Simulation summary

According to HSE06, a C dangling bond (backed by three Si, a C adatom over a second-layer C) with P in place of the C near the interface of SiO2 on the polar faces of 4H-SiC (0.4 Å into the amorphous SiO2 from interface 1, the Si face, (0001), of 4H-SiC against SiO2) (remark: one site in one model; shallow levels aren't counted) has a stable charge with the Fermi level at the VBM of 4H-SiC of 2 e and a stable charge with the Fermi level at the CBM of 4H-SiC of 0.00 e.